First-principles data

Task: estimate the a search for surface states (r²SCAN) result for Ca3Al2P4 [C2/c] (face: (1 0 -1), atoms: as cut).
Answer: theoretical energy gap at the crystal face 0.98 eV